| formula | case | method | remark | E_seg relative to a substitutional site in bulk Si (negative if bound) [eV] |
|---|---|---|---|---|
| Cu substituting for Si at the Σ19 (331)[1-10] symmetric tilt grain boundary in diamond-cubic Si | substituting for Si 3.9 Å from the boundary plane, charge 0, one solute atom per 0.97 nm² | r2SCAN | not checked against measurements | -0.30 |